Calculated properties

We ran PET-OMat-S (machine-learned potential) on NbNiCo4 [F-43m] (on the lattice of NbRhCo4) (remark: without LO-TO splitting) and found that its highest optical phonon frequency at Γ is 353 cm^-1. When perovskite potassium zinc fluoride [Pm-3m] (-1.5% isotropic strain within the (001) plane) is calculated with GGA-PBEsol, the lowest q = 0 optical phonon frequency ν_opt (minus sign if imaginary) is 123.8 cm^-1. When rhombohedral KNa2P [R3m] is calculated with r²SCAN, the E_f is -0.39 eV/atom. When trigonal C5Si2Ta2Ti [P3m1] (-4.5% isotropic strain within the (11-20) plane) is calculated with r²SCAN, the lowest q = 0 optical phonon frequency ν_opt (minus sign if imaginary) is 55.59 cm^-1. When YAu2Tl [Fm-3m] is calculated with LDA, the E_f is -0.66 eV/atom. We ran MACE-MPA-0 (machine-learned potential) on trigonal C4SiTiV2 [P3m1] (+2.25% uniaxial deformation along [0001], cell otherwise fixed) and found that its strain energy per atom is 4.390 meV/atom and its uniaxial stress (+ tensile, − compressive) is 5.358 GPa. When orthorhombic perovskite lanthanum scandate (+0.8% isotropic strain within the (001) plane) is calculated with SCAN+rVV10, the strain energy per atom is 1.326 meV/atom and the average of the two in-plane principal stresses (tension taken as positive) is 2.259 GPa. We ran HSE on tetragonal CdCo2P2 [I4/mmm] and found that its C33 is 282.2 GPa, its C44 is 50.49 GPa, its ν_VRH is 0.348, its longitudinal wave velocity of the polycrystalline aggregate is 5.866 km/s, its transverse sound velocity v_t of the polycrystalline aggregate is 2.834 km/s and its Debye temperature from elastic constants is 404.5 K. When tetragonal Au2MgSc [P4/mmm] is calculated with GGA-PBEsol, the longitudinal wave velocity of the polycrystalline aggregate is 3.702 km/s, the transverse sound velocity v_t of the polycrystalline aggregate is 1.836 km/s and the Debye temperature from elastic constants is 233.2 K. We ran PBEsol+D3(BJ) on trigonal Ag2CaSe2 [P-3m1] and found that its hole conductivity effective mass (directional harmonic mean) is 0.245 m0. When rhombohedral AlInLa2O6 [R-3] is calculated with r²SCAN, the highest phonon frequency at q = 0 for the cell used in the calculation is 705.0 cm^-1. When monoclinic Ba2La2S3Te [Cm] is calculated with PET-OMAD-S (machine-learned potential), the E_f is -1.90 eV/atom.